DFT results

Q: What does r2SCAN meta-GGA give for an O atom (bonded to 4 In; 2.85 Å from the defect) at interstitial H (charge -1; as H on metal; nearest metals Ga at 1.6 Å, Zn at 1.7 Å, In at 3.3 Å, Ga at 3.4 Å and In at 3.4 Å) in low-density a-InGaZnO4 (ρ = 5.24 g/cm³) (remark: such values missed their lab check; a learned potential made the glass; usually not the lowest form at this charge)?
A: The quadrupole coupling C_Q of ¹⁷O is 2.02 MHz and the field-gradient asymmetry η is 0.79.